formula & space group & system & method & remark & result \\
\hline
quartz (SiO2) & P3221, trigonal & complex formed by an O vacancy and an O vacancy, net spin 1 μB at charge +3 and 0 μB at charge +2, in a metastable form at charge +2 & DD-r²SCAN & one charge is never the lowest (negative U); an unsure charge correction; such values missed their lab check & E(q = +3, Req of q = +2) − E(q = +3, Req of q = +3) 2.02 eV; E(q = +2, Req of q = +3) − E(q = +2, Req of q = +2) 2.86 eV \\
alpha-Al2O3 & R-3c & Re on Al's site, net spin 3 μB at charge +1 and 2 μB at charge 0 & HSE06 & such energies were too low in their lab check & Eem for electron capture at q = +1 (vertical, if radiative) 2.30 eV; vertical optical transition energy for electron ionization at q = 0 4.45 eV; vertical emission energy for radiative hole capture at charge state 0 3.66 eV; vertical excitation energy from the VBM to the defect level, initial charge state +1 5.81 eV \\
monoclinic HfO2 & P21/c, monoclinic & complex formed by a substitutional Ba impurity at the Hf site and a substitutional N impurity at the O site, charge +2, spin 1/2, on the O site with 3 Hf at a mean 2.08 Å, about C1 symmetry, nucleus: Hf with 7 O at 2.06 to 2.23 Å and 1 N at 2.67 Å, 2.67 Å from the atom with the most spin & HSE06 & - & N↑ − N↓ in the atom's Voronoi cell 0.013 electrons; atomic p spin population ρp (PAW sphere) 0.001 electrons; Nd↑ − Nd↓ in the atom's PAW sphere 0.012 electrons \\